tetragonal DyTiSi in P4/nmm by MACE-MPA-0 (machine-learned potential) -> volume 20.1 Å³/atom
monoclinic Co<sub>4</sub>B<sub>3</sub> in C2/c by PBEsol -> volume 8.0 Å³/atom
AgCuAl2 in P3m1 by r²SCAN -> density of states within about 0.2 eV of the Fermi level 0.250 states/eV per atom, mean Fermi velocity 8.853 10⁵ m/s
Cu2GePSb in P4mm by PBE -> density of states within about 0.2 eV of the Fermi level 0.337 states/eV per atom